Calculated properties

## bare (111)-oriented copper surface, ordered monolayer of the carboxylic acid C3H6O2 (R-COOH → RCOO* + ½ H2, R = ethyl), 3.64 molecules per nm², 1 per cell
BEEF-vdW on rev-vdW-DF2 geometries results
remark: this kind of calculation missed its lab check; such changes were mostly too negative
change in work function on coating: -0.84 eV